crystal  space group  method  result  experiment
monoclinic magnesium niobium nitride (Mg2NbN3)  C2/c, monoclinic  r²SCAN  highest phonon frequency 845 cm-1; highest longitudinal phonon frequency at gamma 845 cm-1; mean phonon frequency 411 cm-1; Debye temperature of the mean phonon frequency 789 K; widest phonon gap 0 cm-1; zero point energy 76.5 meV/atom  -
L12 CuPd3  -  r²SCAN  highest phonon frequency 260 cm-1; mean phonon frequency 149 cm-1; Debye temperature of the mean phonon frequency 287 K; widest phonon gap 0 cm-1; zero point energy 27.8 meV/atom; isochoric specific heat at 298 K 0.249 J/(g K)  -
NiP2O7  P21  r2SCAN+U  highest phonon frequency 1192 cm-1; highest longitudinal phonon frequency at gamma 1192 cm-1; mean phonon frequency 530 cm-1; Debye temperature of the mean phonon frequency 1017 K; widest phonon gap 143 cm-1; zero point energy 98.6 meV/atom  -
CH3O3PSn  P21/c  r2SCAN+rVV10  highest phonon frequency 3118 cm-1; mean phonon frequency 848 cm-1; Debye temperature of the mean phonon frequency 1628 K; widest phonon gap 1567 cm-1; zero point energy 157.8 meV/atom; isochoric specific heat at 298 K 0.563 J/(g K)  -
tetragonal AsNiO4  I41md, tetragonal  r2SCAN+U  highest phonon frequency 787 cm-1; highest longitudinal phonon frequency at gamma 777 cm-1; mean phonon frequency 426 cm-1; Debye temperature of the mean phonon frequency 818 K; widest phonon gap 52 cm-1; zero point energy 79.3 meV/atom  -
hexagonal Cl3Gd3O6W  P63/m, hexagonal  r²SCAN  highest phonon frequency 796 cm-1; mean phonon frequency 295 cm-1; Debye temperature of the mean phonon frequency 567 K; widest phonon gap 84 cm-1; zero point energy 54.9 meV/atom; isochoric specific heat at 298 K 0.309 J/(g K)  -
zincblende AlN  -  r²SCAN  highest phonon frequency 911 cm-1; highest longitudinal phonon frequency at gamma 911 cm-1; mean phonon frequency 532 cm-1; Debye temperature of the mean phonon frequency 1021 K; widest phonon gap 53 cm-1; zero point energy 99.0 meV/atom  zone-centre LO phonon = 902 cm⁻¹ (zincblende); AlN (P63mc): Debye temperature = 1150 K (298 K)
filled skutterudite As12Os4Th  -  r²SCAN  highest phonon frequency 314 cm-1; mean phonon frequency 186 cm-1; Debye temperature of the mean phonon frequency 357 K; widest phonon gap 0 cm-1; zero point energy 34.6 meV/atom; isochoric specific heat at 298 K 0.208 J/(g K)  -